Calculated properties

| Formula | Theory | Adatom–Ag bond length (shortest) at the most stable site [Å] | Perpendicular height over the clean surface's highest atom, in the most favorable site [Å] | Bader partial charge at the energetically preferred site [e] | Magnitude of the adatom's Hirshfeld magnetic moment (spin only) at the lowest-energy site [Bohr magnetons] | Energy of the hcp hollow relative to the fcc hollow [eV] |
|---|---|---|---|---|---|---|
| single Al adatom on 3% biaxially tensile-strained Ag(111) | r2SCAN+rVV10 | 2.54 | 1.76 | 0.84 | 0.00 | 0.014 |